4H-SiC (P63mc), Li on C's site, 4H polytype, quasi-cubic (k) C site, charge -1, Li relaxed off the site, like an interstitial beside a vacancy, no free-carrier scattering, averaged over directions
functional: r²SCAN + T-matrix and Boltzmann transport
remark: this method missed its lab check on dopants that give free carriers; the defect's scattering is probably a little low; rough, as it's largely extrapolated to long waves
lattice thermal conductivity κ_L (300 K, 1e21 defects/cm³): 82.9 W/m·K

beta-Si₃N₄, substitutional Sn on the Si site, charge state -2, off-site Sn (interstitial–vacancy-like), free-carrier scattering neglected, defect concentration 1×10²⁰ cm⁻³, directionally averaged
functional: PBEsol (partly with r²SCAN force constants) + T-matrix and Boltzmann transport
remark: the same calculation in r2SCAN missed its lab check on dopants that give free carriers; the defect's scattering is probably a little low; this method makes the pure crystal's conductivity far too high
lattice contribution to thermal conductivity at 300 K including boundary scattering with L_b = 20 nm: 14.8 W/m·K
lattice contribution to thermal conductivity at 300 K including boundary scattering with L_b = 100 nm: 25.0 W/m·K
lattice contribution to thermal conductivity at 300 K including boundary scattering with L_b = 1000 nm: 36.8 W/m·K

corundum-type Ga₂O₃, oxygen vacancies, neutral defects, 1 × 10²⁰ cm⁻³, directionally averaged
functional: HSE06 (partly with r²SCAN force constants) + T-matrix and Boltzmann transport
remark: the same calculation in r2SCAN missed its lab check; may not be converged in the phonon mesh; the change in the bonds probably reaches beyond the atoms calculated; a lower structure may have been missed; this charge state may not be the stable one
lattice contribution to thermal conductivity at 300 K including boundary scattering with L_b = 20 nm: 5.32 W/m·K
lattice contribution to thermal conductivity at 300 K including boundary scattering with L_b = 100 nm: 7.86 W/m·K
lattice contribution to thermal conductivity at 300 K including boundary scattering with L_b = 1000 nm: 10.9 W/m·K

diamond cubic Si, substitutional C atom, charge state q = 0
functional: r²SCAN + T-matrix and Boltzmann transport
remark: this method missed its lab check
κ_L at 300 K with 1 × 10¹⁷ defects/cm³: 165 W/m·K
κ_lat(300 K) at a defect concentration of 1×10¹⁸ cm⁻³: 164 W/m·K
lattice thermal conductivity κ_l (300 K, 1e19 defects/cm³): 156 W/m·K
κ_ph (T = 300 K, N_def = 1 × 10²⁰ cm⁻³): 120 W/m·K
lattice thermal conductivity κ_L (300 K, 1e21 defects/cm³): 67.4 W/m·K

MgO (Fm3̄m), substitutional Sc on the Mg site, defect charge +1, concentration 1e20 cm⁻³, carrier-phonon scattering not included
functional: PBEsol (partly with r²SCAN force constants) + T-matrix and Boltzmann transport
remark: the same calculation in r2SCAN missed its lab check on dopants that give free carriers; the defect's scattering is probably a little low
κ_L (300 K, defect IFC perturbation only): 50.3 W/m·K

wurtzite GaN (P6₃mc), Mg interstitial, charge state +2, free-carrier scattering neglected, defect concentration 1 × 10²⁰ cm⁻³, directionally averaged
functional: r²SCAN + T-matrix and Boltzmann transport
remark: this method missed its lab check on dopants that give free carriers; the defect's scattering is probably a little low
lattice contribution to thermal conductivity at 300 K including boundary scattering with L_b = 20 nm: 14.1 W/m·K
lattice contribution to thermal conductivity at 300 K including boundary scattering with L_b = 100 nm: 28.8 W/m·K
lattice contribution to thermal conductivity at 300 K including boundary scattering with L_b = 1000 nm: 60.4 W/m·K

bixbyite In2O3 (Ia-3), B on In's site, C2-symmetric In site, neutral, B relaxed off the site, like an interstitial beside a vacancy, 1e20 defects/cm³
functional: PBEsol (partly with r²SCAN force constants) + T-matrix and Boltzmann transport
remark: the same calculation in r2SCAN missed its lab check
lattice thermal conductivity at 300 K with defect scattering from the mass difference only: 12.2 W/m·K
κ_L (300 K, defect IFC perturbation only): 8.32 W/m·K

α-Al2O3 (R-3c), W on Al's site, charge +3, no free-carrier scattering, 1e20 defects/cm³, averaged over directions
functional: HSE06 (partly with r²SCAN force constants) + T-matrix and Boltzmann transport
remark: the same calculation in r2SCAN missed its lab check on dopants that give free carriers
lattice thermal conductivity at 300 K with defect scattering from the mass difference only: 26.6 W/m·K

ZB GaAs, substitutional C on the Ga site, defect charge +1, concentration 1e20 cm⁻³, carrier-phonon scattering not included
functional: r²SCAN + T-matrix and Boltzmann transport
remark: this method missed its lab check on dopants that give free carriers; the defect's scattering is probably a little low
κ_L (300 K, defect IFC perturbation only): 31.5 W/m·K

zinc blende AlP, substitutional Cu on the Al site, defect charge -2, concentration 1e20 cm⁻³, carrier-phonon scattering not included
functional: PBEsol (partly with r²SCAN force constants) + T-matrix and Boltzmann transport
remark: the same calculation in r2SCAN missed its lab check on dopants that give free carriers; the defect's scattering is probably a little low
κ_L (300 K, defect IFC perturbation only): 66.7 W/m·K

ZnInGaO₄ (R3m), substitutional Pt on the In site, ordered approximant, 1e20 defects/cc, each with charge +1, excl. free-carrier scattering, directional avg.
functional: HSE06 (partly with r²SCAN force constants) + T-matrix and Boltzmann transport
remark: the same calculation in r2SCAN missed its lab check on dopants that give free carriers; the defect's scattering is probably a little low; the real, disordered material conducts heat much less well
κ_L (300 K, defect IFC perturbation only): 23.2 W/m·K

zinc blende AlAs, substitutional W on the Al site, charge state +1, 2 unpaired electrons, free-carrier scattering neglected, defect concentration 1 × 10²⁰ cm⁻³
functional: PBEsol (partly with r²SCAN force constants) + T-matrix and Boltzmann transport
remark: the same calculation in r2SCAN missed its lab check on dopants that give free carriers; the defect's scattering is probably a little low; leaves out scattering by the defect's spin or reorientation
κ_L (300 K, defect IFC perturbation only): 48.0 W/m·K

wurtzite BeO (P63mc), Sb on Be's site, charge +1, no free-carrier scattering, 1e20 defects/cm³, averaged over directions
functional: r²SCAN + T-matrix and Boltzmann transport
remark: this method missed its lab check on dopants that give free carriers; the defect's scattering is probably a little low
lattice contribution to thermal conductivity at 300 K including boundary scattering with L_b = 20 nm: 38.2 W/m·K
lattice contribution to thermal conductivity at 300 K including boundary scattering with L_b = 100 nm: 71.6 W/m·K
lattice contribution to thermal conductivity at 300 K including boundary scattering with L_b = 1000 nm: 95.4 W/m·K

cubic diamond (C), Co interstitial, defect charge -1, carrier-phonon scattering not included
functional: PBEsol (partly with r²SCAN force constants) + T-matrix and Boltzmann transport
remark: the same calculation in r2SCAN missed its lab check on dopants that give free carriers; rough, as it's largely extrapolated to long waves; from a small supercell, whose images affect the defect strongly
lattice thermal conductivity κ_L (300 K, 1e21 defects/cm³): 101 W/m·K

2H-AlN
functional: HSE06 (partly with r²SCAN force constants) + Boltzmann transport (3- and 4-phonon and isotope scattering)
remark: only informally compared with measurements
lattice thermal conductivity perpendicular to the c axis at 300 K: 349 W/m·K
κ_ph(300 K) along c: 322 W/m·K
expt.: thermal conductivity = 170 W/(m K) (packaging ceramic)

BN (F-43m), C on B's site, charge +1, no free-carrier scattering, 1e20 defects/cm³
functional: PBEsol (partly with r²SCAN force constants) + T-matrix and Boltzmann transport
remark: the same calculation in r2SCAN missed its lab check on dopants that give free carriers; the defect's scattering is probably a little low
lattice contribution to thermal conductivity at 300 K including boundary scattering with L_b = 20 nm: 67.9 W/m·K
lattice contribution to thermal conductivity at 300 K including boundary scattering with L_b = 100 nm: 214 W/m·K
lattice contribution to thermal conductivity at 300 K including boundary scattering with L_b = 1000 nm: 528 W/m·K

zinc blende InP (F4̄3m), substitutional C on the In site, neutral, off-center C, 1 unpaired electron, defect concentration 1×10²⁰ cm⁻³
functional: HSE06 (partly with r²SCAN force constants) + T-matrix and Boltzmann transport
remark: the same calculation in r2SCAN missed its lab check; leaves out scattering by the defect's spin or reorientation
lattice contribution to thermal conductivity at 300 K including boundary scattering with L_b = 20 nm: 3.38 W/m·K
lattice contribution to thermal conductivity at 300 K including boundary scattering with L_b = 100 nm: 6.74 W/m·K
lattice contribution to thermal conductivity at 300 K including boundary scattering with L_b = 1000 nm: 13.0 W/m·K

zinc blende Ge₀.₅Si₀.₅, substitutional Sb on the Ge site, ordered structure, +1 charge state, defect concentration 1×10²⁰ cm⁻³, electron-phonon scattering neglected
functional: HSE06 (partly with r²SCAN force constants) + T-matrix and Boltzmann transport
remark: the same calculation in r2SCAN missed its lab check on dopants that give free carriers; the real, disordered material conducts heat much less well
lattice contribution to thermal conductivity at 300 K including boundary scattering with L_b = 20 nm: 9.21 W/m·K
lattice contribution to thermal conductivity at 300 K including boundary scattering with L_b = 100 nm: 21.6 W/m·K
lattice contribution to thermal conductivity at 300 K including boundary scattering with L_b = 1000 nm: 44.3 W/m·K

cubic BAs (F-43m), vacancy on As's site, charge +1, no free-carrier scattering
functional: r²SCAN + T-matrix and Boltzmann transport
remark: this method missed its lab check on dopants that give free carriers; rough, as it's largely extrapolated to long waves; a lower structure may have been missed; this charge state may not be the stable one
lattice thermal conductivity κ_L (300 K, 1e21 defects/cm³): 32.3 W/m·K

diamond-cubic Ge (Fd3̄m), substitutional Ca atom, -2 charge state, Ca relaxes to an interstitial-like position next to the vacated site, phonon scattering by free carriers not included
functional: HSE06 (partly with r²SCAN force constants) + T-matrix and Boltzmann transport
remark: the same calculation in r2SCAN missed its lab check on dopants that give free carriers; from a small supercell, whose images affect the defect strongly
κ_L at 300 K with 1 × 10¹⁷ defects/cm³: 66.2 W/m·K
κ_lat(300 K) at a defect concentration of 1×10¹⁸ cm⁻³: 64.0 W/m·K
lattice thermal conductivity κ_l (300 K, 1e19 defects/cm³): 51.8 W/m·K
κ_ph (T = 300 K, N_def = 1 × 10²⁰ cm⁻³): 26.1 W/m·K

wurtzite ZnO, substitutional Ti on the Zn site, defect charge +2, concentration 1e20 cm⁻³, carrier-phonon scattering not included
functional: HSE06 (partly with r²SCAN force constants) + T-matrix and Boltzmann transport
remark: the same calculation in r2SCAN missed its lab check on dopants that give free carriers; the defect's scattering is probably a little low
lattice thermal conductivity perpendicular to the c axis at 300 K: 41.4 W/m·K
κ_ph(300 K) along c: 41.2 W/m·K